Computed values

[r2SCAN+rVV10] (2×1)-reconstructed Si(100) surface with each dimer atom capped by one F, surface F atom (bonded to Ga of the adsorbate; 1.1 Å below the adsorbate-free surface's top heavy atom) beside reacted GaEt3 (split into C4H10FGa (with F from the slab, with no bond to the surface) and C2H5 (on Si)), at a coverage of 0.85/nm² (remark: other products may be lower): bond length F-Ga (to the adsorbate) = 1.86 Å